Computed values

According to r2SCAN+rVV10, N at the Se position paired with a vacancy of Se across the layer in a free-standing 2H-WSe2 monolayer (remark: a lower bound, as the guest's own compounds aren't counted; not checked against measurements) has a formation energy when neutral (W-rich, with N from N2 gas) of 1.76 eV and a formation energy when neutral (Se-rich, with N from N2 gas) of 3.38 eV.
At the DFT-HSE06 level, free-standing 2H-MoTe2 monolayer with Ir at the Mo site (remark: a hybrid suits the metal reservoir poorly; a lower bound, as the guest's own compounds aren't counted; not checked against measurements) shows a formation energy when neutral (Mo-rich, with Ir from fcc Ir) of 1.39 eV and a formation energy when neutral (Te-rich, with Ir from fcc Ir) of 0.39 eV.
At the DFT-HSE06 level, free-standing 2H-WS2 monolayer with Si at the S site (remark: a lower bound, as the guest's own compounds aren't counted; not checked against measurements) shows a formation energy when neutral (W-rich, with Si from diamond-structure Si) of 2.77 eV and a formation energy when neutral (S-rich, with Si from diamond-structure Si) of 4.14 eV.
At the rev-vdW-DF2 level, interstitial Ga inside the layer in free-standing monolayer GaS (remark: the same atoms are lower as another defect; not checked against measurements) shows a formation energy when neutral (from solid Ga) of 3.10 eV, a formation energy when neutral (Ga-rich) of 3.10 eV and a formation energy when neutral (S-rich) of 4.38 eV.
At the r2SCAN+rVV10 level, free-standing 1T-SnS2 monolayer with Se at the S site (remark: not checked against measurements) shows a formation energy when neutral (from solid Se and α-S) of 0.16 eV.
According to DFT-HSE06, free-standing 2H-MoS2 monolayer with Pd at the Mo site (remark: a hybrid suits the metal reservoir poorly; not checked against measurements) has a formation energy when neutral (from fcc Pd and bcc Mo) of 5.36 eV.
At the r2SCAN+rVV10 level, a vacancy of Se beside a vacancy of Se across the layer in free-standing monolayer 2H-MoSe2 (remark: not checked against measurements) shows a formation energy when neutral (from solid Se) of 5.35 eV, a formation energy when neutral (Mo-rich) of 3.31 eV and a formation energy when neutral (Se-rich) of 5.35 eV.
At the r2SCAN+rVV10 level, substrate-free 1L 1T-PtSe2 containing an intralayer Pt interstitial (remark: the same atoms are lower as another defect; not checked against measurements) shows a formation energy when neutral (from fcc Pt) of 2.94 eV, a formation energy when neutral (Pt-rich) of 2.94 eV and a formation energy when neutral (Se-rich) of 4.00 eV.
At the r2SCAN+rVV10 level, bismuth on the nitrogen site in freestanding monolayer h-BN (remark: depends on the cell's size; not checked against measurements) shows a formation energy when neutral (from solid Bi and N2 gas) of 7.14 eV.
At the r2SCAN+rVV10 level, O-substitutional F in freestanding ML SnO (remark: a lower bound, as the guest's own compounds aren't counted; not checked against measurements) shows a formation energy when neutral (Sn-rich, with F from F2 gas) of -2.32 eV and a formation energy when neutral (O-rich, with F from F2 gas) of 0.31 eV.
At the rev-vdW-DF2 level, free-standing 1T-SnSe2 monolayer with In at the Sn site (remark: a carrier spreads over the cell; a lower bound, as the guest's own compounds aren't counted; not checked against measurements) shows a formation energy when neutral (Sn-rich, with In from solid In) of 0.47 eV and a formation energy when neutral (Se-rich, with In from solid In) of -0.34 eV.
According to rev-vdW-DF2, interstitial O inside the layer in free-standing monolayer BiOCl (remark: the same atoms are lower as another defect; not checked against measurements) has a formation energy when neutral (from O2 gas) of 1.99 eV.
According to DFT-HSE06, vanadium on W's site in free-standing monolayer WSSe (Janus 2H) (remark: a hybrid suits the metal reservoir poorly; not checked against measurements) has a formation energy when neutral (from bcc V and bcc W) of -0.10 eV.